| crystal | case | method | remark | log10 of the net turnover frequency in s⁻¹ at 150 °C, neglecting competing reactions | log10 of the net turnover frequency in s⁻¹ at 250 °C, neglecting competing reactions | log10 of the net turnover frequency in s⁻¹ at 350 °C, neglecting competing reactions | log10 of the net turnover frequency in s⁻¹ at 450 °C, neglecting competing reactions |
|---|---|---|---|---|---|---|---|
| amorphous SiO2 with Si-bound CH3 groups at an areal density of 4.1 nm⁻² | reaction Hf(NEtMe)4 → Hf(NEtMe)3* + NEtMe* (opening one of the surface's Si-O bonds; Hf(NEtMe)4 = tetrakis(ethylmethylamido)hafnium), supercell area 1.45 nm², p_gas = 10 Pa | transition-state theory on HSE06-D3(BJ)//r2SCAN+rVV10 | r2SCAN+rVV10 missed its lab check on sticking probabilities; a lower path may exist; may include the release of crowding strain; one patch of a glass that a learned potential made; the saddle covers only part of the step; the slab may have a lower form | -19.3 | -17.2 | -15.7 | -14.7 |